Computed values

transition-state theory on HSE06-D3(BJ)//r2SCAN+rVV10 predicts that the reaction Mo(CO)6 → Mo(CO)5* + CO at a full inhibitor layer of octylphosphonic acid (bound by OctPO3H2 + NH2* → PC8H18O3* + NH3; 4.3 per nm²), less one molecule per cell, on amorphous Si₃N₄ with surface densities of 4.3 NH₂ and 4.3 NH per nm² (at a gas pressure of 10 Pa, in a 1.16 nm² simulation cell) (remark: not checked against measurements; a structure isn't fully relaxed; from a constrained structure, not a true saddle; its edge-sharing tetrahedra may be unusually reactive; one patch of a glass that a learned potential made; the final products' energy is unknown; the reference layer relaxed to a lower form; the slab has a lower form; with estimated vibrations) has a log10(r_net / s⁻¹) per site at 150 °C, competing reactions neglected of -68.6, a log10(r_net / s⁻¹) per site at 250 °C, competing reactions neglected of -55.6 and a log10(r_net / s⁻¹) per site at 350 °C, competing reactions neglected of -46.7.
transition-state theory on r2SCAN+rVV10 predicts that the reaction Cu(dmap)2 → Cu(dmap)* + dmap* (Cu(dmap)2 = bis(1-dimethylamino-2-propoxo)copper) on Cu(111) (clean surface) (at a gas pressure of 10 Pa, in a 1.48 nm² simulation cell) (remark: this method missed its lab check on sticking probabilities; a higher saddle may lie on the way; a lower, reacted state exists; the product can fall back, so it assumes a further step that takes 1 s) has a log10(r_net / s⁻¹) per site at 150 °C, competing reactions neglected of 4.1, a log10(r_net / s⁻¹) per site at 250 °C, competing reactions neglected of 3.6, a log10(r_net / s⁻¹) per site at 350 °C, competing reactions neglected of 3.0 and a log10(r_net / s⁻¹) per site at 450 °C, competing reactions neglected of 2.5.
transition-state theory on optB88-vdW//r2SCAN+rVV10 predicts that the reaction [C4H7O2]* + Hf(NMe2)4 → NMe2* + [C4H7O2]Hf(NMe2)3* (Hf(NMe2)4 = tetrakis(dimethylamido)hafnium) at a full inhibitor layer of butanoic acid (bound by nPrCOOH + OH* → C4H7O2* + H2O; 5.0 per nm²) on OH-terminated amorphous HfO₂ (6.7 OH nm⁻²) (at a gas pressure of 10 Pa, in a 1.19 nm² simulation cell) (remark: not checked against measurements; from a constrained structure, not a true saddle; one patch of a glass that a learned potential made; the final products' energy is unknown; with estimated vibrations) has a log10(r_net / s⁻¹) per site at 150 °C, competing reactions neglected of -38.2, a log10(r_net / s⁻¹) per site at 250 °C, competing reactions neglected of -32.4 and a log10(r_net / s⁻¹) per site at 350 °C, competing reactions neglected of -28.4.
transition-state theory on optB88-vdW//r2SCAN+rVV10 gives the reaction C4H10O3P* + H2O → BuPO3H2 + OH* at a full inhibitor layer of butylphosphonic acid (bound by BuPO3H2 → PC4H10O3* + ½ H2; 4.8 per nm²) on Pt(111) (clean surface) (at a gas pressure of 10 Pa, in a 1.67 nm² simulation cell) (remark: r2SCAN+rVV10 missed its lab check on layers' densities and losses; a higher saddle may lie on the way; other bonds change too) a log10(r_net / s⁻¹) per site at 150 °C, competing reactions neglected of -21.0, a log10(r_net / s⁻¹) per site at 250 °C, competing reactions neglected of -15.0, a log10(r_net / s⁻¹) per site at 350 °C, competing reactions neglected of -11.0 and a log10(r_net / s⁻¹) per site at 450 °C, competing reactions neglected of -8.2.
transition-state theory on rev-vdW-DF2//r2SCAN+rVV10 predicts that the reaction [C6H5N]H* + SiH(NMe2)3 → [C6H5N]SiH(NMe2)2* + HNMe2 (SiH(NMe2)3 = tris(dimethylamino)silane) at a full inhibitor layer of aniline (bound by aniline → C6H6N* + ½ H2; 2.7 per nm²) on bare W(110) (1.48 nm² cell, gas at 10 Pa) (remark: not checked against measurements; with estimated vibrations) has a log10(r_net / s⁻¹) per site at 150 °C, competing reactions neglected of -19.9, a log10(r_net / s⁻¹) per site at 250 °C, competing reactions neglected of -16.9 and a log10(r_net / s⁻¹) per site at 350 °C, competing reactions neglected of -14.8.
transition-state theory on rev-vdW-DF2//r2SCAN+rVV10 predicts that the reaction Ru(EtCp)2 → C14H17Ru* + H* (by C-H scission; Ru(EtCp)2 = bis(ethylcyclopentadienyl)ruthenium) at a full inhibitor layer of trimethoxy(propyl)silane (bound by Si(nPr)(OMe)3 → SiC6H15O3* + ½ H2; 1.4 per nm²) on bare Co(0001) (1.47 nm² cell, gas at 10 Pa) (remark: not checked against measurements; an unconfirmed saddle; assumes that the H is carried off; the inhibitors move aside, over an unknown barrier; with estimated vibrations) has a log10(r_net / s⁻¹) per site at 150 °C, competing reactions neglected of -3.2, a log10(r_net / s⁻¹) per site at 250 °C, competing reactions neglected of -2.9 and a log10(r_net / s⁻¹) per site at 350 °C, competing reactions neglected of -2.6.
transition-state theory on optB88-vdW//r2SCAN+rVV10 predicts that the reaction Ru(EtCp)2 → C14H17Ru* + H* (by C-H scission; Ru(EtCp)2 = bis(ethylcyclopentadienyl)ruthenium) at a full inhibitor layer of 1-octanethiol (bound by OctSH → C8H17S* + ½ H2; 5.7 per nm²), less one molecule per cell, on Ru(0001) (clean surface) (at a gas pressure of 10 Pa, in a 1.57 nm² simulation cell) (remark: not checked against measurements; an unconfirmed saddle; assumes that the H is carried off; the reference layer relaxed to a lower form; with estimated vibrations) has a log10(r_net / s⁻¹) per site at 150 °C, competing reactions neglected of -12.1, a log10(r_net / s⁻¹) per site at 250 °C, competing reactions neglected of -10.1 and a log10(r_net / s⁻¹) per site at 350 °C, competing reactions neglected of -8.7.
transition-state theory on rev-vdW-DF2//r2SCAN+rVV10 predicts that the reaction O-H* + Ru(acac)2(CO)2 → O-Ru(acac)(CO)2* + Hacac (Ru(acac)2(CO)2 = bis(acetylacetonato)dicarbonylruthenium) on TiN(111) covered by a complete O layer continuing the N sublattice, with H on one third of the O atoms (at a gas pressure of 10 Pa, in a 1.62 nm² simulation cell) (remark: this method missed its lab check on sticking probabilities; from a constrained structure, not a true saddle; its electronic state is in doubt; with estimated vibrations) has a log10(r_net / s⁻¹) per site at 150 °C, competing reactions neglected of -6.7, a log10(r_net / s⁻¹) per site at 250 °C, competing reactions neglected of -6.7, a log10(r_net / s⁻¹) per site at 350 °C, competing reactions neglected of -6.7 and a log10(r_net / s⁻¹) per site at 450 °C, competing reactions neglected of -6.6.
transition-state theory on rev-vdW-DF2//r2SCAN+rVV10 predicts that the reaction [C6H13S]* + Mo(CO)6 → [C6H13S]Mo(CO)5* + CO at a full inhibitor layer of hexanethiol (bound by HexSH → C6H13S* + ½ H2; 5.9 per nm²) on Mo(110) (clean surface) (at a gas pressure of 10 Pa, in a 1.54 nm² simulation cell) (remark: not checked against measurements; from a constrained structure, not a true saddle; the final products' energy is unknown; the top may be a constrained point on the way into the layer; with estimated vibrations) has a log10(r_net / s⁻¹) per site at 150 °C, competing reactions neglected of -71.8, a log10(r_net / s⁻¹) per site at 250 °C, competing reactions neglected of -58.7 and a log10(r_net / s⁻¹) per site at 350 °C, competing reactions neglected of -49.8.
transition-state theory on ωB97M-V//r2SCAN+rVV10 gives the reaction O-H* + Hf(NMe2)4 → O-Hf(NMe2)3* + HNMe2 (Hf(NMe2)4 = tetrakis(dimethylamido)hafnium) at a full inhibitor layer of (dimethylamino)dimethyl(octyl)silane (bound by SiMe2(nOct)(NMe2) + H* → SiC10H23* + C2H7N; 2.8 per nm²), less one molecule per cell, on OH-terminated amorphous SiO₂ (4.1 OH nm⁻²) (at a gas pressure of 10 Pa, in a 1.45 nm² simulation cell) (remark: not checked against measurements; one patch of a glass that a learned potential made; the reference layer relaxed to a lower form; the slab has a lower form; with estimated vibrations) a log10(r_net / s⁻¹) per site at 150 °C, competing reactions neglected of -2.5, a log10(r_net / s⁻¹) per site at 250 °C, competing reactions neglected of -3.2 and a log10(r_net / s⁻¹) per site at 350 °C, competing reactions neglected of -3.7.
transition-state theory on rev-vdW-DF2//r2SCAN+rVV10 predicts that the reaction HfCp(NMe2)3 → Hf(C5H5)(NMe2)2* + NMe2* (HfCp(NMe2)3 = (cyclopentadienyl)tris(dimethylamido)hafnium) on clean WC(0001) (W-terminated) (at a gas pressure of 10 Pa, in a 0.88 nm² simulation cell) (remark: this method missed its lab check on sticking probabilities; crowded by its periodic images; the product can fall back, so it assumes a further step that takes 1 s; with estimated vibrations) has a log10(r_net / s⁻¹) per site at 150 °C, competing reactions neglected of -8.3, a log10(r_net / s⁻¹) per site at 250 °C, competing reactions neglected of -6.9, a log10(r_net / s⁻¹) per site at 350 °C, competing reactions neglected of -5.9 and a log10(r_net / s⁻¹) per site at 450 °C, competing reactions neglected of -5.2.
transition-state theory on optB88-vdW//r2SCAN+rVV10 gives the reaction Hf(NMe2)4 → C8H23HfN4* + H* (by C-H scission; Hf(NMe2)4 = tetrakis(dimethylamido)hafnium) at a full inhibitor layer of butanethiol (bound by BuSH + OH* → C4H9S* + H2O; 3.8 per nm²) on model ruthenium native oxide, disordered RuO₂ on Ru(0001), OH density 3.8 per nm² (at a gas pressure of 10 Pa, in a 1.57 nm² simulation cell) (remark: not checked against measurements; an unconfirmed saddle; its electronic state is in doubt; one patch of a glass that a learned potential made; the product can fall back, so it assumes a further step that takes 1 s; with estimated vibrations) a log10(r_net / s⁻¹) per site at 150 °C, competing reactions neglected of -18.6, a log10(r_net / s⁻¹) per site at 250 °C, competing reactions neglected of -18.5 and a log10(r_net / s⁻¹) per site at 350 °C, competing reactions neglected of -18.5.